DFT results

[GGA-PBEsol] LaYSiSe [R3m]: lowest zone-centre optic mode frequency (negative when imaginary) = 113.6 cm-1